Computed values

[DFT (r2SCAN)] amorphous In-Ga-Zn oxide (In:Ga:Zn = 3:1:1), In atom (bonded to 5 O; 3.86 Å from the defect) at an O vacancy holding two H (charge +2; as one H on metal and a hydroxyl; the missing O was bonded to 3 In; nearest metals In at 1.8 Å, In at 2.5 Å, In at 2.7 Å, Zn at 3.3 Å and In at 3.5 Å) (remark: such values missed their lab check, which had only other elements; a learned potential made the glass; the sign means little, as η is near 1): quadrupole coupling C_Q of ¹¹⁵In = 95 MHz, field-gradient asymmetry η = 0.91
[ωB97X-D3(BJ)] gaseous InCl2(OMe)⁺, doublet, cation of: dichloro(methoxo)indium: Hirshfeld spin population on the methoxo ligand = 0.99
[scalar-relativistic CCSD(T)] pair of neutral N and Te atoms in vacuum, lowest electronic state found, relative to the separate atoms (remark: not checked against measurements): interaction energy (0.15 Å apart) = 11840.3 eV, interaction energy (0.2 Å apart) = 6855.1 eV, interaction energy (0.25 Å apart) = 4242.9 eV, interaction energy (0.3 Å apart) = 2790.0 eV, interaction energy (0.35 Å apart) = 1940.7 eV, interaction energy (0.4 Å apart) = 1405.6 eV
[DFT (LDA)] Sc-doped polar orthorhombic Hf0.5Zr0.5O2 (Pca2₁) with Sc on 6.25% of cation sites and charge-compensating vacancies on 1.56% of O sites, clamped to the polar phase's (001) plane at +1% biaxial strain, in its own lowest orientation, one quasi-random Hf15Zr15Sc2O63 cell (remark: not checked against measurements): shortest edge of the pseudocubic cell = 4.968 Å, middle edge of the pseudocubic cell = 5.046 Å, longest edge of the pseudocubic cell = 5.239 Å
[HISS] an O vacancy with 2 Al in place of Hf and Zr beside it near the interface of orthorhombic Hf0.5Zr0.5O2(100) on amorphous SiO2, 0.3 Å into the orthorhombic Hf0.5Zr0.5O2 from interface 1 (remark: one site in one model; a hybrid's energy for a metal is a doubtful reference; not checked against measurements): passivation reaction energy (negative if exothermic) exchanging atoms with fcc Al, hcp Hf and hcp Zr (Fermi level at mid-gap of orthorhombic Hf0.5Zr0.5O2) = 5.02 eV
[TASK] an O vacancy with added H near the interface of amorphous HfO2 on amorphous InGaZn4O7, 0.6 Å into the amorphous InGaZn4O7 from interface 1 (remark: one site in one model; one charge is only metastable; the passivant doesn't stay bonded at the defect; a nearby site is lower; a lower state of another sort isn't counted; includes a wider rearrangement of the stack; its depth differs with its charge; the same calculation in HSE06 missed its lab check): transition level above valence band of amorphous InGaZn4O7 (+3/+2) = 3.84 eV
[r2SCAN+rVV10] H-covered AlN(0001), reaction H* → H(g) (desorption of a radical) at a surface Al atom, H on three top atoms in four, 1.00 nm² cell: length of the Al-H bond before it breaks = 1.58 Å
[PBE0-D3(BJ)//ωB97X-D3(BJ)] the gas-phase dissociative electron attachment e⁻ + GeH2(SMe2) → GeH(SMe2) + H⁻ (remark: not checked against measurements): thermochemical threshold energy at 0 K = 2.27 eV